Simulation summary

Within PET-OMat-S (machine-learned potential), HfRu2Cd (space group P4/mmm) is found to have a lowest optical phonon at the zone centre (negative if imaginary) of 77.90 cm⁻¹.

Hf3TaN4 (space group P-6m2) was studied in DFT (r2SCAN), where its density of states within about 0.2 eV of the Fermi level equals 0.332 states/eV per atom.

F4FrK3 (space group Cmmm, no. 65) was studied in hybrid DFT (HSE06), where its energy of formation equals -2.70 eV/atom.

TiCu3 (space group Fm-3m) was studied in DFT-LDA, where its volume equals 12.0 Å³/atom.

Within hybrid DFT (HSE06), Rh3Ir (space group Pm-3m) (-1.5% uniaxial strain along [001]) is found to have a density of states within about 0.2 eV of the Fermi level of 0.878 states/eV per atom, a mean Fermi velocity of 6.551 10⁵ m/s, an energy relative to the unstrained cell of 3.894 meV/atom and a uniaxial stress, positive in tension of -6.032 GPa.

Al3Hf3Si2Zn (space group P-62m, no. 189) was studied in PBEsol+SOC, where its calculated band gap equals 0.00 eV.

Within evGW0@r2SCAN, Ca2CdH6 (space group Fm-3m, no. 225) is found to have a calculated band gap of 2.27 eV.

Within Stillinger-Weber (force field), CdHg2SeTe2 (space group I-4m2, no. 119) is found to have a shear modulus (Hill average) of 17.40 GPa, a Young's modulus (Hill average) of 46.27 GPa, an elastic constant C11 of 70.72 GPa, an elastic constant C12 of 28.74 GPa, an elastic constant C13 of 36.39 GPa and an elastic constant C33 of 62.18 GPa.

Au2CdF8 (space group C2/m, no. 12) was studied in DFT-LDA, where its calculated smallest direct gap equals 1.456 eV.

Al4SiSr2Zn3 (space group P-4m2, no. 115) was studied in DFT (r2SCAN), where its density of states within about 0.2 eV of the Fermi level equals 0.287 states/eV per atom.

GeIn2S (space group I-42d, no. 122) was studied in DFT (PBEsol), where its energy of formation equals -0.21 eV/atom.

Within AM05+U, LuBiV2O8 (space group I-4) is found to have a volume of 12.1 Å³/atom.

Pb3S2Se (space group I4/mmm, no. 139) (at 2 GPa) was studied in DFT (r2SCAN), where its calculated smallest direct gap equals 0.526 eV.

Within DD-RSH-CAM, GeLi2Se3 (space group Imm2, no. 44) (+1% biaxial strain in the (001) plane) is found to have a calculated smallest direct gap of 2.214 eV.

Cd6Te5Se (space group Cm) (+2.25% biaxial strain in the (010) plane, other dimensions held) was studied in hybrid DFT (HSE06), where its mean distance to the nearest neighbour equals 2.822 Å, its shortest distance from Se to its first shell of neighbours equals 2.727 Å and its longest distance from Se to its first shell of neighbours equals 2.764 Å.

Within hybrid DFT (HSE06), PtTe5 (space group Cmmm) (at 1.5 GPa) is found to have a density of states within about 0.2 eV of the Fermi level of 0.240 states/eV per atom.